DFT results

Calculations on gaseous NbF3 (name: niobium trifluoride) with ωB97M-V//ωB97X-D3(BJ) (remark: a ground state's spin is unsure) yield a niobium 4d content of the orbital containing the added electron in the relaxed negative ion of 50 %, a niobium 5s content of the orbital containing the added electron in the relaxed negative ion of 48 % and an RMS radius of the excess-electron orbital in the relaxed anion of 2.0 Å.
Calculations on gaseous NbCl5(AsH3) (name: (arsine)pentachloroniobium) with ωB97M-V//ωB97X-D3(BJ) yield a niobium 4d content of the orbital containing the added electron in the relaxed negative ion of 67 %, a chlorine 3p content of the orbital containing the added electron in the relaxed negative ion of 27 %, a weight of the relaxed anion's excess-electron orbital outside the span of the occupied free-atom shells of 5 % and an RMS radius of the excess-electron orbital in the relaxed anion of 1.7 Å.